Computed values

Compound & Symmetry & Functional & Result \\
\hline
GeCrF6 & R-3 & DFT (PBEsol) & mass per unit volume 3.672 g/cm³; average nearest-neighbor distance 1.869 Å; unit-cell edge length a 5.282 Å; c-axis lattice parameter 13.40 Å; mean distance d$_{avg}$ of the 6 nearest atoms from the Cr site 2.022 Å \\
Cu3K2RbSb2 & R-3m & PET-MAD-S 1.6 (machine-learned potential) & isotropic shear modulus μ (Hill approximation) 10.43 GPa; VRH Young's modulus 26.91 GPa; C$_{11}$ 33.20 GPa; C$_{12}$ 13.65 GPa; C$_{13}$ 14.67 GPa; C$_{33}$ 40.24 GPa \\